Computed values

bare Mo(110) surface, reaction BuNH2 → C4H10N* + H* (by C-H scission; BuNH2 = butylamine), simulation cell cross-section 1.12 nm² / rev-vdW-DF2//r2SCAN+rVV10 (remark: not checked against measurements) / reaction energy (from the separated reactants to the adsorbed products) -1.86 eV
bare GaN(10-10), etch step *NH2 + *NH → *N + NH3(g) (NH3 forming from NH2 and a neighbouring NH; once the site has reacted with 3 HCl), 0.99 nm² cell / r2SCAN+rVV10 (remark: not checked against measurements; the initial surface may have a lower form) / reaction energy (to the separated products) 4.16 eV / reaction energy (to the adsorbed products, before desorption) 2.61 eV
amorphous SiO2 with 4.1 OH per nm², reaction O-H* + CoCp2 → O-Co(C5H5)* + CpH (CoCp2 = bis(cyclopentadienyl)cobalt), 1.45 nm² cell / HSE06-D3(BJ)//r2SCAN+rVV10 (remark: not checked against measurements; one patch of a glass that a learned potential made; other bonds change too; the slab has a lower form) / reaction energy (from the separated reactants to the adsorbed products) -0.59 eV
reaction TaH* → Ta* + H* on N-terminated ε-TaN(10-11) / RPBE//rev-vdW-DF2 (remark: this method puts whole depositions too far uphill) / reaction energy (each species adsorbed separately) 0.20 eV
HfO$_{2}$ (amorphous), reaction Hf-O + HCl → Hf-Cl + H-O of one molecule with one Hf-O bond, average of 3 typical bonds / r2SCAN+rVV10 (remark: this method missed its lab check on reaction energies; a learned potential made the glass; the search is unsure in glasses with a metal; many such bonds gave no path; at some sites the attacked bond doesn't fully break; at some sites it includes a lasting rearrangement of the glass) / reaction energy (from the free gas and the empty glass, negative if favourable) 1.65 eV
reaction SiBr2Cl* → SiBrCl* + Br* on Si-terminated ZrSi2(021) (axes c < a < b) / rev-vdW-DF2 (remark: not checked against measurements) / reaction energy (each species adsorbed separately) -0.81 eV
*WO$_{2}$(CH$_{3}$)Cl + *H → *WO$_{2}$Cl + *CH$_{4}$ on W(110) / rev-vdW-DF2 (remark: this method puts whole depositions too far uphill) / reaction energy (each species adsorbed separately) 0.39 eV
reaction HI* + O* → OH* + I* on Al-terminated γ-TiAl(110) / r2SCAN+rVV10//rev-vdW-DF2 (remark: not checked against measurements; the slab's lower magnetic state isn't used) / reaction energy (each species adsorbed separately) -0.48 eV
CHNH$_{2}$* → NH$_{2}$* + CH* on Co/Si-terminated CoSi(100) / RPBE//rev-vdW-DF2 (remark: not checked against measurements) / reaction energy (each species adsorbed separately) -0.33 eV
the reaction SiHCl3* → SiHCl2* + Cl* on Si-terminated HfSi(210) (axes b < c < a) / rev-vdW-DF2 (remark: not checked against measurements) / reaction energy (each species adsorbed separately) -0.91 eV
the reaction Mo((CH3)3CN)2(CH3NCH2)(N(CH3)2)* → Mo((CH3)3CN)2(N(CH3)2)* + CH3NCH2* on Si-terminated Mo3Si(110) / r2SCAN+rVV10//rev-vdW-DF2 (remark: this method puts whole depositions too far uphill) / reaction energy (each species adsorbed separately) -0.80 eV
amorphous SiC:H dielectric whose H atomic fraction is 42% (represented by Si$_{40}$C$_{44}$H$_{60}$), reaction Si-CH3 + HCl → Si-Cl + CH4 of one molecule with one Si-CH3 bond, lowest located in a site search for this bond type / rev-vdW-DF2 on r2SCAN+rVV10 geometries (remark: the same calculation in r2SCAN+rVV10 missed its lab check on reaction energies; the glass is a bond-switching model) / reaction energy (from the free gas and the empty glass, with the by-product removed to the gas, negative if favourable) -1.31 eV
Rh(CH$_{2}$CHCH)(CO)$_{2}$* → Rh(CO)$_{2}$* + CH$_{2}$CHCH* on Al/Rh-terminated RhAl(110) / RPBE//rev-vdW-DF2 (remark: this method puts whole depositions too far uphill) / reaction energy (each species adsorbed separately) 0.25 eV
the reaction TiI2* → TiI* + I* on Si/Ti-terminated C54-TiSi2(131) (axes a < b < c) / r2SCAN+rVV10//rev-vdW-DF2 (remark: this method puts whole depositions too far uphill) / reaction energy (each species adsorbed separately) 0.69 eV
ring-opening step cyclo[CCHCHCHCH]* -> CHCHCHCHC* on the Ru(0001) surface / rev-vdW-DF2 (remark: not checked against measurements) / reaction energy (each species adsorbed separately) -0.91 eV
Cu$_{2}$O(100) with 5.6 bridging OH/nm² (model of native copper oxide), reaction [C4H9S]* + MoCl5 → Cl* + [C4H9S]MoCl4 at a full inhibitor layer of butanethiol (bound by BuSH + OH* → C4H9S* + H2O; 5.6 per nm²), simulation cell cross-section 1.43 nm² / optB88-vdW//r2SCAN+rVV10 (remark: not checked against measurements; a surface atom is drawn up, over an unknown barrier; other bonds change too) / reaction energy (from the separated reactants to the adsorbed products) 1.25 eV / reaction energy (from the separated reactants to the separated products) 0.43 eV